Computed values

## CuAu-I ordered InGaAs2 (P-4m2), Rh on Ga's site, net spin 1 μB at charge +1 and 2 μB at charge 0
HSE06 hybrid DFT results
remark: the spin is unsure
transition level ε(+1/0) measured from the VBM: 0.24 eV
transition level ε(+1/0) measured down from the CBM: 0.39 eV

## gas-phase abstraction pathway from SiH3N(CH3)2 + Br to SiH2N(CH3)2 + HBr
collision-limit rate theory on r2SCAN-D4//ωB97X-D3(BJ) results
remark: no saddle was found, and the real rate may be far lower
upper limit to log₁₀ k at 100 °C (high-pressure limit, k in cm³ molecule⁻¹ s⁻¹): -9.5
upper limit to log₁₀ k at 200 °C (high-pressure limit, k in cm³ molecule⁻¹ s⁻¹): -9.4
upper limit to log₁₀ k at 300 °C (high-pressure limit, k in cm³ molecule⁻¹ s⁻¹): -9.4
upper limit to log₁₀ k at 400 °C (high-pressure limit, k in cm³ molecule⁻¹ s⁻¹): -9.3

## wurtzite AlN with Mg on 16.7% of the cation sites and Si on 16.7% of the cation sites, (0001) film at -3% biaxial strain, one quasi-random Al32Mg8Si8N48 cell
r2SCAN+rVV10 results
internal parameter u averaged over the cell: 0.3736

## diamond cubic Si (Fd-3m), Ba on Si's site, charge +1, 1 unpaired electron, Ba relaxed off the site, no free-carrier scattering, 1e20 defects/cm³
r2SCAN + T-matrix and Boltzmann transport results
remark: this method missed its lab check on dopants that give free carriers; leaves out scattering by the defect's spin or reorientation; rough, as an atom is too loosely held to be harmonic
mean phonon-defect scattering rate τ⁻¹ at a frequency of 1 THz: 3.1 ns⁻¹
mean phonon-defect scattering rate τ⁻¹ at a frequency of 1.5 THz: 260 ns⁻¹
mean phonon-defect scattering rate τ⁻¹ at a frequency of 2 THz: 190 ns⁻¹
mean phonon-defect scattering rate τ⁻¹ at a frequency of 3 THz: 100 ns⁻¹
mean phonon-defect scattering rate τ⁻¹ at a frequency of 4 THz: 210 ns⁻¹
mean phonon-defect scattering rate τ⁻¹ at a frequency of 6 THz: 200 ns⁻¹

## MoN (Pnma), Os migration by the interstitial mechanism, axes b < c < a
optB86b-vdW on r2SCAN geometries results
remark: not checked against measurements; the perfect host can distort, which makes this less sure
diffusion barrier along [010]: 2.98 eV
activation energy for migration within the (100) plane: 3.23 eV
migration barrier in all three dimensions: 3.48 eV
transition-state solution energy of Os, highest saddle, vs. elemental bulk Os: 10.93 eV

## CH2OH on the Rh(111) surface at a hexafluoroacetylacetonate precoverage of 1.3 nm⁻², 1.57 nm² cell, hfac: hexafluoroacetylacetonate
optB88-vdW//rev-vdW-DF2 results
remark: the same calculation in rev-vdW-DF2 missed its lab check on clean surfaces; the clean surface's cell may differ in width
change in adsorption energy relative to the clean surface (positive = weaker binding): -0.38 eV

## bare anatase TiO2(101), reaction Ti* + SiBr4(g) → [1 Si in Ti's place]* + TiBr4(g) at a top Ti atom (originally bonded to 5 O), 1.55 nm² cell
RPBE//r2SCAN+rVV10 results
remark: not checked against measurements
calculated reaction energy of the conversion reaction: -0.32 eV

## Ga-Zn-O in the amorphous phase (Ga:Zn at. ratio 5:1), Ga atom (bonded to 4 O; 3.97 Å from the defect) (the higher in coupling of 2 such) at an O vacancy (charge 0; the missing O was bonded to 3 Ga and 1 Zn; nearest metals Ga at 1.6 Å, Ga at 1.8 Å, Ga at 2.1 Å, Zn at 2.7 Å and Ga at 3.5 Å)
HSE06 on r2SCAN geometries results
remark: such values missed their lab check; a learned potential made the glass
⁷¹Ga quadrupolar coupling constant C_Q: 25.3 MHz

## zinc-blende InP (F-43m), Cr on In's site, in the growth that favours it most, with chemical potentials relative to the elements of -0.47 eV for Cr and 0 eV for In
r2SCAN+rVV10 with HSE06 band edges results
remark: not checked against measurements
ΔEf(q = +1) with the Fermi energy at the VBM: 1.20 eV
ΔEf(q = 0) with the Fermi energy at the VBM: 1.70 eV
ΔEf(q = -1) with the Fermi energy at the VBM: 2.73 eV
ΔEf(q = -2) with the Fermi energy at the VBM: 4.57 eV
ΔHf (EF = E_VBM + Eg/2): 1.70 eV

## Pd-doped Cu(100) (one substitutional dopant, site 5.4 Å below the surface)
BEEF-vdW on rescaled rev-vdW-DF2 geometries results
remark: the same calculation in rev-vdW-DF2 missed its lab check on pure metals
substitutional formation energy E_form (Pd supplied by solid palladium, Cu removed to solid copper): -0.41 eV

## Cl on O's site in amorphous In-Zn oxide (In:Zn = 1:2)
r2SCAN meta-GGA results
remark: a learned potential made the glass; not checked against measurements; the sites that gave a value needn't be typical; some of the neutral vacancies are shallow in r2SCAN, and may ionise in a larger cell
standard deviation over sites of the Fermi level, counted upwards from the conduction band minimum, at which the ion takes two electrons and parts into a neutral O vacancy and a distant ion (charge +1): 0.21 eV

## non-crystalline In2O3, O atom (bonded to 3 In; 2.05 Å from the defect) at interstitial H (charge -1; as a hydroxyl; nearest metals In at 2.5 Å, In at 2.6 Å, In at 2.7 Å, In at 2.9 Å and In at 3.0 Å)
HSE06 on r2SCAN geometries results
remark: such values missed their lab check; a learned potential made the glass; it may ionize in a larger cell; metals trap two of the electrons, and in HSE06 such forms are almost never as stable as charge +1
¹⁷O quadrupolar coupling constant C_Q: 3.70 MHz

## substitutional gold on an titanium site in a-Ti47N33O20, mean over sites
RPBE on r2SCAN geometries results
remark: not checked against measurements; a learned potential made the glass; some hops differ from the host atom's; some hops don't start from their lowest state; only 2 sites gave a value; sites were chosen for an easy hop of the host's atom
Eb(solute–V_Ti), neighbouring pair, positive for attraction: 0.29 eV
vacancy-mechanism activation energy referenced to Ti self-diffusion, ΔEm − Eb with Eb positive for attraction: -0.21 eV

## adsorbate-free Ta(110) surface, ordered monolayer of the alcohol C8H18O (R-OH → RO* + ½ H2, R = octyl), 3.72 molecules per nm², 2 per cell
BEEF-vdW on rev-vdW-DF2 geometries results
remark: not checked against measurements
ΔE_rxn per molecule (vs uncoated surface + gas, negative if favourable): -2.41 eV
work function Φ of the uncoated substrate: 5.01 eV

## amorphous Ga-Zn oxide (Ga:Zn = 1:5), O atom (bonded to 2 Ga and 1 Zn; 3.84 Å from the defect) at interstitial H (charge -1; as a hydroxyl; nearest metals Zn at 2.5 Å, Zn at 2.5 Å, Zn at 3.3 Å, Zn at 3.4 Å and Zn at 3.6 Å)
r2SCAN meta-GGA results
remark: not checked against measurements; a learned potential made the glass; it may ionize in a larger cell; metals trap two of the electrons, and in HSE06 such forms are almost never as stable as charge +1; without the cell's charged background, about 0.2 eV higher per unit of positive charge; with the core hole its sign may differ
initial-state O 1s core-level shift (CLS) from the mean O binding energy in the defect-free film: 0.08 eV
O 1s binding energy shift in the initial-state approximation, relative to the same atom without the defect: -0.05 eV

## β-gallium(III) oxide, Fe_Ga–H_i complex, on the Ga site with 6 O neighbours at a mean 2.00 Å, net spin 5 μB at charge +1 and 4 μB at charge 0, in a metastable form at charge +1
DD-r2SCAN results
remark: such values missed their lab check
relaxation energy in charge state +1, from the equilibrium geometry of charge state 0: 1.08 eV
mean number of phonons emitted (Huang–Rhys factor) on relaxing in charge state +1 from the charge 0 geometry: 21
effective vibrational quantum ħΩ at charge +1 along the generalized coordinate Q between charge states +1 and 0: 46 meV
relaxation energy in charge state 0, from the equilibrium geometry of charge state +1: 1.04 eV
mean number of phonons emitted (Huang–Rhys factor) on relaxing in charge state 0 from the charge +1 geometry: 21
effective vibrational quantum ħΩ at charge 0 along the generalized coordinate Q between charge states +1 and 0: 42 meV

## monoclinic HfO2 (P21/c), Sc on Hf's site next to Y on Hf's site, charge 0, atom: Sc with 7 O at 2.06 to 2.29 Å, part of the defect
r2SCAN meta-GGA results
net Bader charge on Sc in the ground state: 2.09 e

## gaseous GeF(NH2)3, name: triaminofluorogermane
binary-encounter-Bethe (BEB) theory on G0W0 levels//ωB97X-D3(BJ) results
remark: not checked against measurements
total ionization cross section at an incident electron energy of 12 eV: 0.424 Å²
total ionization cross section at an incident electron energy of 15 eV: 1.41 Å²
total ionization cross section at an incident electron energy of 20 eV: 3.82 Å²
total ionization cross section at an incident electron energy of 30 eV: 7.64 Å²
total ionization cross section at an incident electron energy of 50 eV: 11.2 Å²
total ionization cross section at an incident electron energy of 70 eV: 12.1 Å²

## gaseous Ag(O2CH), name: (formato)silver
binary-encounter-Bethe (BEB) theory on G0W0 levels//ωB97X-D3(BJ) results
remark: not checked against measurements
total ionization cross section at an incident electron energy of 70 eV: 11.1 Å²
total ionization cross section at an incident electron energy of 100 eV: 11.3 Å²
total ionization cross section at an incident electron energy of 200 eV: 9.69 Å²
total ionization cross section at an incident electron energy of 500 eV: 6.10 Å²
total ionization cross section at an incident electron energy of 1000 eV: 3.80 Å²

## atomic N adsorbed on chlorinated α-Al2O3(0001), with 5.1 terminal Cl and 5.1 bridging OH per nm², coverage 0.73 per nm²
RPBE-D3//r2SCAN+rVV10 results
remark: not checked against measurements; at best metastable, as a reacted form is lower in r2SCAN+rVV10
adsorbate binding energy Eb (more negative = stronger binding): -0.04 eV
Ead referenced to 0.5 N2: 5.02 eV

## zinc-blende GaAs (F-43m), Cu on Ga's site next to interstitial H, charge -1, atom: As with 1 H at 1.54 Å and 3 Ga at 2.45 Å, 1.5 Å from the defect
HSE06 ΔSCF on r2SCAN geometries results
remark: such values missed their lab check; one k-point can split like atoms by about 0.3 eV
As 3d core-level shift relative to the perfect crystal: 0.13 eV

## RuCp2 adsorbed on β-Si3N4(0001) with 6.0 Si-H and 6.0 NH per nm², coverage 0.67 per nm², intact
ωB97M-V//r2SCAN+rVV10 results
remark: not checked against measurements
adsorbate binding energy Eb (more negative = stronger binding): -0.73 eV

## near-interfacial O_i defect in an a-Hf0.5Zr0.5O2/a-SiO2 stack, 5.8 Å into the amorphous Hf0.5Zr0.5O2 from interface 2, bonded to 2 O at charge +2, bonded to 1 Hf + 2 Zr at charge -2
TASK results
remark: one site in one model; a metastable level in HSE06; its depth differs with its charge; the same calculation in HSE06 missed its lab check
Et − Ev (0/-1), a-Hf0.5Zr0.5O2: 1.33 eV

## cubic diamond (carbon), Se_C, net spin 0 μB at charge +2 and 1 μB at charge +1
HISS results
remark: such values missed their lab check
emission FWHM at 0 K for hole capture in charge state +1: 0.42 eV

## oxygen vacancy (V_O) close to the interface between amorphous ZrO2 and amorphous Al2O3, 5.4 Å into the amorphous ZrO2 from interface 1
HSE06 hybrid DFT results
remark: one site in one model; a metastable level; the glass itself may hold the carrier; a lower structure may be missing; this method missed its lab check
Et − Ev (+2/+1), a-ZrO2: 4.22 eV

## OH-terminated α-cristobalite SiO2(101) bearing 4.9 single Si–OH groups per square nanometer, N atom (in C10H24N3O3W; bonded to 2 C and W) of the adsorbed product of the step O-W(NtBu)2(NMe2)* + O3 → O-W(NtBu)2(NMeCH2-OOOH)* (earlier: W(NtBu)2(NMe2)2 binds at O-H and loses NMe2 as HNMe2), coverage 0.61 per nm²
PBEsol ΔSCF on r2SCAN+rVV10 geometries results
remark: not checked against measurements; the product may have lower forms
N 1s binding energy shift with respect to N bonded to 2 C and W in gas-phase BTBMW: 0.83 eV

## the gas-phase ligand exchange TaH3Cp2 + Al(CH3)3 → TaH2(CH3)Cp2 + AlH(CH3)2
ωB97X-D3(BJ) results
entropy change of the reaction at 298 K and 1 bar: -4.8 J/(mol K)
zero-point energy difference (products minus reactants): 2.5 kJ mol⁻¹

## the aqueous oxidation of the Ge-Si bond of Ge(SiH3)3-SiH3 (a cluster model of SiGe) by H2O2 with NH3, 3 further explicit waters, etchant at 1 mol/L, its parts already together, multistep oxidation
B3LYP-D4/C-PCM results
remark: this method missed its lab check; ωB97M-V's barriers for Ge and SiGe are far above those from measured etch rates
Gibbs free energy increase at 25 °C between the two points that define the ωB97M-V barrier: 68.1 kJ mol⁻¹

## atomic N adsorbed on Ru(0001) precovered with 1.3 dmpd per nm², 1.59 nm² cell, dmpd: 2,4-dimethylpentadienyl
optB88-vdW//rev-vdW-DF2 results
remark: the same calculation in rev-vdW-DF2 missed its lab check on clean surfaces
formation energy referenced to gas-phase NH3 and H2: -0.41 eV

## regular Si-Si bond with an added N atom near the Si4O5N2/Si(001) interface, 1.0 Å into the Si from interface 1
HSE06 hybrid DFT results
remark: one site in one model; not checked against measurements
energy released on binding a free N atom, with the defect in charge state 0 both before and after: 4.96 eV
Eb vs. free N atom (EF = EV of Si, positive if bound): 4.96 eV
dissociation energy to release a free N atom with the Fermi level at midgap of Si (positive if bound): 5.21 eV
N detachment energy to a free atom (electron chemical potential at the Si conduction band bottom, positive if bound): 5.78 eV

## gaseous Ru(allyl)Cl(CO)2, name: (allyl)dicarbonylchlororuthenium
binary-encounter-Bethe (BEB) theory on G0W0 levels//ωB97X-D3(BJ) results
remark: not checked against measurements
total electron-impact ionization cross section at the peak: 23.5 Å²
incident electron energy at maximum ionization cross section: 77 eV

## In-Ga-O in the amorphous phase (In:Ga at. ratio 1:5), Ga atom (bonded to 5 O; 3.92 Å from the defect) at an O vacancy (charge +2; the missing O was bonded to 1 In and 2 Ga; nearest metals Ga at 2.1 Å, Ga at 2.4 Å, In at 2.5 Å, Ga at 3.6 Å and Ga at 3.6 Å)
r2SCAN meta-GGA results
remark: not checked against measurements; a learned potential made the glass; includes a lasting rearrangement of the glass; without the cell's charged background, about 0.2 eV higher per unit of positive charge; with the core hole its sign may differ
initial-state Ga 1s core-level shift (CLS) from the mean Ga binding energy in the defect-free film: -0.30 eV
Ga 1s binding energy shift in the initial-state approximation, relative to the same atom without the defect: -0.32 eV